DFT results

At the r²SCAN level, Hf₃TiFe₈ (space group R3m, no. 160) (+0.75% biaxial strain in the (10-10) plane) (remark: doubtful) shows a density of states within about 0.4 eV of the Fermi level of 0.505 states/eV per atom, a spin polarisation near the Fermi level of -4.77 %, a largest spin moment on one atom of 2.527 μB, an energy relative to the unstrained cell of 1.559 meV/atom and a mean in-plane stress, positive in tension of 2.309 GPa.
According to PBEsol, MnPt₉Au₂ (space group P4/mmm, no. 123) (+1.5% biaxial strain in the (100) plane, other dimensions held) has a density of states within about 0.4 eV of the Fermi level of 1.008 states/eV per atom, a spin polarisation near the Fermi level of 7.15 %, a largest spin moment on one atom of 3.724 μB and a mean in-plane stress, positive in tension of 7.374 GPa.
According to r²SCAN, Ca₂Ag₂MnNi₇ (space group Pm, no. 6) has a density of states within about 0.4 eV of the Fermi level of 0.913 states/eV per atom, a spin polarisation near the Fermi level of -50.34 % and a largest spin moment on one atom of 3.846 μB.
At the LDA level, Pu₂InGa (space group P4/mmm, no. 123) shows a density of states within about 0.4 eV of the Fermi level of 2.026 states/eV per atom and a largest spin moment on one atom of 4.880 μB.
According to TASK, NbMo2Si3C6 (space group P3m1) has a density of states within about 0.4 eV of the Fermi level of 0.374 states/eV per atom.
According to MS-PBEl, VAu₂ (space group Cmcm, no. 63) (remark: doubtful: the cells may differ in a second way, such as a distortion that only some of them made, so their differences needn't come from the stated change) has a density of states within about 0.4 eV of the Fermi level of 0.522 states/eV per atom.
At the HSE06 level, Ba₄AgAu₂Bi (space group R3̄m, no. 166) shows a density of states within about 0.4 eV of the Fermi level of 0.494 states/eV per atom.
At the PBEsol level, Lu₂Co₃NiSi₄ (space group Ibam, no. 72) (Ibam order with 25% unlike pairs) shows a density of states within about 0.4 eV of the Fermi level of 0.614 states/eV per atom and an energy relative to the C222 order of -3.379 meV/atom.
At the PBEsol level, CaMg₅InGa (space group C2/c, no. 15) shows a density of states within about 0.4 eV of the Fermi level of 0.356 states/eV per atom.
According to PBEsol, ZrCrRh2 (space group Pmmm) has a density of states within about 0.4 eV of the Fermi level of 0.847 states/eV per atom and a largest spin moment on one atom of 2.900 μB.
According to r2SCAN+rVV10, VSn₄S₈Se₂ (space group P3m1, no. 156) has a density of states within about 0.4 eV of the Fermi level of 0.183 states/eV per atom, a spin polarisation near the Fermi level of 67.24 % and a largest spin moment on one atom of 1.421 μB.
According to HSE06, MoAu₅ (space group P2/m, no. 10) (+1.6% biaxial strain in the (001) plane, other dimensions held) has a density of states within about 0.4 eV of the Fermi level of 0.320 states/eV per atom and a largest spin moment on one atom of 2.818 μB.
At the optPBE-vdW level, TiTaO₄ (space group P2/c, no. 13) shows a density of states within about 0.4 eV of the Fermi level of 0.403 states/eV per atom, a spin polarisation near the Fermi level of 72.16 % and a largest spin moment on one atom of 0.782 μB.
At the SG4 level, Ba₃CaTa₄Ir₄ (space group I4mm, no. 107) shows a density of states within about 0.4 eV of the Fermi level of 0.842 states/eV per atom.
According to r²SCAN, tetragonal pentamolybdenum trisilicide (space group I4/mcm, no. 140) (at 6 GPa) has a density of states within about 0.4 eV of the Fermi level of 0.589 states/eV per atom.
According to HSE06, USn3 (space group P4/mmm) (+4.5% biaxial strain in the (110) plane) has a density of states within about 0.4 eV of the Fermi level of 0.462 states/eV per atom.
According to LDA, CuAu-I-type MnPd has a density of states within about 0.4 eV of the Fermi level of 0.516 states/eV per atom and a largest spin moment on one atom of 3.604 μB. Measurements on MnPd (CuAuI type, P4/mmm) find an ordered moment of 4.4 μB (for Mn, 298 K, neutron diffraction).
At the rVV10 level, Mo₃VS₈ (space group Pmm2, no. 25) shows a density of states within about 0.4 eV of the Fermi level of 0.320 states/eV per atom.
At the HSE06+D3(BJ) level, Mo₂Re₂S₅TeSe₂ (space group Pm, no. 6) (+1.5% uniaxial strain along [100]) shows a density of states within about 0.4 eV of the Fermi level of 0.308 states/eV per atom, an energy relative to the unstrained cell of 1.854 meV/atom and a uniaxial stress, positive in tension of 2.204 GPa.
According to rVV10, ZrNb₂WSe₈ (space group Pmm2, no. 25) (on the lattice of VNb2WSe8) has a density of states within about 0.4 eV of the Fermi level of 0.594 states/eV per atom.
At the vdW-DF3-opt1 level, Ta2MoWCo8 (space group P-4m2) shows a density of states within about 0.4 eV of the Fermi level of 1.584 states/eV per atom.
According to r²SCAN, Fe₂Ni₉Cu (space group P4/mmm, no. 123) has a density of states within about 0.4 eV of the Fermi level of 0.728 states/eV per atom, a spin polarisation near the Fermi level of -57.26 % and a largest spin moment on one atom of 3.113 μB.
At the revTPSS level, SnGeSeTe (space group R3̄m, no. 166) (R-3m order with 25% unlike pairs) shows a density of states within about 0.4 eV of the Fermi level of 0.083 states/eV per atom.
According to PBEsol, Co₅NiSn₆ (space group Cmmm, no. 65) has a density of states within about 0.4 eV of the Fermi level of 0.765 states/eV per atom, a spin polarisation near the Fermi level of -29.37 % and a largest spin moment on one atom of 0.613 μB.
At the HISS level, Co₃Pt₄Cu₅ (space group P3m1, no. 156) (+1.5% uniaxial strain along [11-20], other dimensions held) shows a density of states within about 0.4 eV of the Fermi level of 0.298 states/eV per atom, a spin polarisation near the Fermi level of 3.04 % and a largest spin moment on one atom of 2.430 μB.
According to N12, μ-Mo₆Co₇ (at 1.5 GPa) has a density of states within about 0.4 eV of the Fermi level of 1.229 states/eV per atom, a spin polarisation near the Fermi level of -4.64 % and a largest spin moment on one atom of 0.832 μB.
At the PBEsol level, HfTi3Se8 (space group C2/m) (+0.75% biaxial strain in the (001) plane) (remark: doubtful: the average over energy may be far from the value at the Fermi level itself, and can even change the other way) shows a density of states within about 0.4 eV of the Fermi level of 0.297 states/eV per atom.
At the PBEsol level, ZrCrAs (space group Pnma, no. 62) (on the lattice of ZrCrP) shows a density of states within about 0.4 eV of the Fermi level of 0.751 states/eV per atom, a shear modulus (Hill average) of 99.58 GPa, a Young's modulus (Hill average) of 261.6 GPa, a largest spin moment on one atom of 1.158 μB, a Poisson's ratio (Hill average) of 0.313 and a longitudinal speed of sound in a polycrystal of 6.616 km/s.
At the PBEsol level, FeNbF₆ (space group Fm3̄m, no. 225) (spins ferromagnetic) shows a density of states within about 0.4 eV of the Fermi level of 0.570 states/eV per atom, a spin polarisation near the Fermi level of -98.37 %, a largest spin moment on one atom of 3.492 μB, a shear modulus (Hill average) of 27.85 GPa, a Young's modulus (Hill average) of 75.22 GPa and an elastic constant C11 of 176.9 GPa.
At the PBEsol level, CrMoPt₂Ni₁₂ (space group Cmmm, no. 65) shows a density of states within about 0.4 eV of the Fermi level of 1.419 states/eV per atom, a spin polarisation near the Fermi level of 14.65 % and a largest spin moment on one atom of 1.555 μB.
At the TM level, Ni₉Al₂Si (space group P4/mmm, no. 123) (at 3 GPa) shows a density of states within about 0.4 eV of the Fermi level of 0.899 states/eV per atom.
At the r²SCAN level, MnZn₃Pt₁₂ (space group Im3̄m, no. 229) shows a density of states within about 0.4 eV of the Fermi level of 0.720 states/eV per atom, a spin polarisation near the Fermi level of 6.09 %, a shear modulus (Hill average) of 78.35 GPa, a Young's modulus (Hill average) of 211.4 GPa, an elastic constant C11 of 304.8 GPa and an elastic constant C12 of 197.2 GPa.